HSE06-D3(BJ)//r²SCAN+rVV10 with a CCSD(T) cluster correction predicts that the etch step (*Si)SiBr3 + Br(g) → *Si• + SiBr4(g) (Br• breaking the last Si-Si back bond; once the site has reacted with 2 HBr) on Si(111) with one H on each top Si atom (cell area 1.15 nm²) (remark: not checked against measurements; without the halogen atom's spin-orbit coupling) has an adsorption energy before reaction (negative if bound) of -0.17 eV.
r²SCAN+rVV10 gives the reaction O-Ni(acac)* + N2H4 → O-Ni(NHNH2)* + Hacac (co-reactant's ligand exchange; following O-H* + Ni(acac)2 → O-Ni(acac)* + Hacac; the grafted Ni is bonded to one O and one OH of the surface) on hydroxylated (101) surface of α-cristobalite SiO2, 4.9 OH nm⁻², all single silanols (surface supercell of 1.63 nm²) (remark: not checked against measurements) an adsorption energy before reaction (negative if bound) of -1.34 eV, a reaction energy (from the separated reactants to the separated products) of 1.29 eV, a reaction energy (from the separated reactants to the separated products, at the best site found) of 1.00 eV, a reaction energy (from the separated reactants to the adsorbed products, before desorption) of -0.08 eV and a desorption energy of the gaseous product of 1.37 eV.